Simulation summary

| formula | space group | case | measured | functional | remark | result |
|---|---|---|---|---|---|---|
| PbGe2SnTe5 | P3m1 | 30% unlike-species pairs, P3m1 ordering | - | rev-vdW-DF2 | - | density of states within about 0.4 eV of the Fermi energy 0.509 states/eV per atom; relative energy vs. the P3m1 ordering with 20% heteroatomic pairs 2.095 meV/atom |
| ReW3O12 | Cm | P = 5 GPa | - | DFT (LDA) | - | density of states within about 0.4 eV of the Fermi energy 0.117 states/eV per atom |
| NbWO4 | Pmmm | lattice fixed to that of WIrO4 | - | DFT-PBE | doubtful: the average over energy may be far from the value at the Fermi level itself, and can even change the other way | density of states within about 0.4 eV of the Fermi energy 0.627 states/eV per atom |
| Ge2Si5C5 | Cm | at 1.5 GPa | - | GFN1-xTB (tight binding) | - | density of states within about 0.4 eV of the Fermi energy 0.152 states/eV per atom |
| Li9Ge4 | P63/mmc | [1-100], [11-20] shear strain component = +2.25% | - | DFT-PBE | - | density of states within about 0.4 eV of the Fermi energy 0.206 states/eV per atom; elastic strain energy 0.659 meV/atom; shear stress component 0.634 GPa |
| Al2Mo3Ti3C4 | P-3m1 | - | - | DFT-PBE | doubtful: the average over energy may be far from the value at the Fermi level itself, and can even change the other way | density of states within about 0.4 eV of the Fermi energy 0.452 states/eV per atom |
| In | Im-3m | at 1 GPa | - | DFT-PBE | - | density of states within about 0.4 eV of the Fermi energy 0.472 states/eV per atom; enthalpy relative to the Pm-3m phase -91.79 meV/atom |
| Al2Zr4CO | P312 | - | - | optB88-vdW | - | density of states within about 0.4 eV of the Fermi energy 0.399 states/eV per atom |
| Pd3La3As4 | I-43d | - | - | DFT-PBEsol | - | density of states within about 0.4 eV of the Fermi energy 0.773 states/eV per atom |
| HfV4S5Se5 | P3m1 | - | - | vdW-DF-cx | - | density of states within about 0.4 eV of the Fermi energy 0.613 states/eV per atom; spin polarization around the Fermi energy 26.46 %; max. atomic spin moment m_s 0.940 μ_B |
| HgPd5 | P3m1 | lattice fixed to that of Ag5Hg | - | DFT-PBE | doubtful | density of states within about 0.4 eV of the Fermi energy 1.396 states/eV per atom |
| ZrHf5N6 | P-6m2 | P = 16 GPa | - | DFT (LDA) | - | density of states within about 0.4 eV of the Fermi energy 0.239 states/eV per atom |
| CrSr3N3 | P63/m | ε_[1-100] = +2%, uniaxial | - | DFT-PBE | - | density of states within about 0.4 eV of the Fermi energy 0.262 states/eV per atom; elastic strain energy 1.191 meV/atom; applied uniaxial stress (σ > 0 for tension) 0.981 GPa |
| ZrVSe4 | Pc | -3.6% biaxial strain in the (001) plane | - | DFT-r2SCAN | - | density of states within about 0.4 eV of the Fermi energy 0.280 states/eV per atom; spin polarization around the Fermi energy 56.12 %; max. atomic spin moment m_s 1.393 μ_B |
| Fe4YLa3O12 | Im-3m | lattice fixed to that of La3YAl4O12 | - | DFT-PBEsol | - | density of states within about 0.4 eV of the Fermi energy 0.487 states/eV per atom; spin polarization around the Fermi energy -67.20 %; max. atomic spin moment m_s 2.233 μ_B |
| AlTa3C2 MAX phase | - | ε_[1-100] = +2%, uniaxial | - | DFT-PBE | - | density of states within about 0.4 eV of the Fermi energy 0.231 states/eV per atom; elastic strain energy 6.342 meV/atom; applied uniaxial stress (σ > 0 for tension) 7.194 GPa |
| PtSSe | P3m1 | P3m1 order with 20% unlike pairs | - | DFT (LDA) | - | density of states within about 0.4 eV of the Fermi energy 0.216 states/eV per atom |
| Al6NP3Sb2 | P3m1 | P = 6 GPa | - | DFT-PBE | - | density of states within about 0.4 eV of the Fermi energy 0.124 states/eV per atom |
| Ti2GeSi3 | P2/c | +1% biaxial strain in the (001) plane | - | DFT-r2SCAN | - | density of states within about 0.4 eV of the Fermi energy 0.342 states/eV per atom; elastic strain energy 2.533 meV/atom; direction-averaged in-plane stress σ_ip (positive for tension) 2.884 GPa |
| Co3S4 | Fd-3m | -0.75% biaxial strain in the (110) plane | - | DFT-PBE | - | density of states within about 0.4 eV of the Fermi energy 0.653 states/eV per atom; elastic strain energy 1.062 meV/atom; direction-averaged in-plane stress σ_ip (positive for tension) -1.520 GPa |
| Nb4TaZrN6 | C2/m | biaxial ε_∥ = -1%, (100) plane | - | DFT-PBEsol | - | density of states within about 0.4 eV of the Fermi energy 0.330 states/eV per atom; elastic strain energy 3.428 meV/atom; direction-averaged in-plane stress σ_ip (positive for tension) -4.869 GPa |
| PtRuPd2Si8 | Pmm2 | - | - | DFT-PBE | - | density of states within about 0.4 eV of the Fermi energy 0.233 states/eV per atom |
| tin(IV) selenide | - | sheet, lattice fixed to that of WSe2 | - | DFT-PBE | - | density of states within about 0.4 eV of the Fermi energy 0.490 states/eV per atom |
| Cu2FeWSb2 | P4mm | - | - | TPSS | doubtful: the average over energy may be far from the value at the Fermi level itself, and can even change the other way | density of states within about 0.4 eV of the Fermi energy 0.696 states/eV per atom |
| FeGe2 | Fmmm | +2% biaxial strain in the (110) plane, other dimensions held | unstrained FeGe2 (I4/mcm): ordered moment = 1 μB (for Fe, 4.2 K, approximate) | RPBE | doubtful: the run may have ended in a false, metastable or unconverged electronic or spin state | density of states within about 0.4 eV of the Fermi energy 0.450 states/eV per atom; max. atomic spin moment m_s 1.493 μ_B |
| NiMo2TiGe8 | Pm | biaxial ε_∥ = -1%, (010) plane | - | DFT-PBE | - | density of states within about 0.4 eV of the Fermi energy 0.359 states/eV per atom; elastic strain energy 2.617 meV/atom; direction-averaged in-plane stress σ_ip (positive for tension) -2.438 GPa |
| FeSrCO2 | P4/mmm | nonmagnetic calculation | - | DFT-PBE | - | density of states within about 0.4 eV of the Fermi energy 0.848 states/eV per atom; total energy with respect to the ferromagnetically initialised solution 345.1 meV per Fe atom |
| Zn8Mn4La | I4/mmm | lattice fixed to that of LaMn4Al8 | - | DFT-PBE | - | density of states within about 0.4 eV of the Fermi energy 0.864 states/eV per atom; spin polarization around the Fermi energy -38.19 %; max. atomic spin moment m_s 2.789 μ_B |
| Mo2WNbS8 | P-6m2 | - | - | DFT (LDA) | - | density of states within about 0.4 eV of the Fermi energy 0.194 states/eV per atom |
| Co8TiNb2Ta | P3m1 | - | - | DFT-PBE | - | density of states within about 0.4 eV of the Fermi energy 1.482 states/eV per atom; spin polarization around the Fermi energy -9.42 %; max. atomic spin moment m_s 0.826 μ_B |
| NiCoFe2 | P4/mmm | [001], [100] shear strain component = +3% | - | DFT-PBEsol | - | density of states within about 0.4 eV of the Fermi energy 1.077 states/eV per atom; spin polarization around the Fermi energy -68.41 %; max. atomic spin moment m_s 2.720 μ_B; elastic strain energy 3.542 meV/atom; shear stress component 3.462 GPa |
| Co2MoVSi2 | Pmn21 | biaxial ε_∥ = -0.75%, (001) plane | - | DFT-PBEsol | - | density of states within about 0.4 eV of the Fermi energy 0.729 states/eV per atom; elastic strain energy 1.845 meV/atom; direction-averaged in-plane stress σ_ip (positive for tension) -3.324 GPa |